NiBaSi2 (No. 11) by HSE06 → volume 20.2 Å³/atom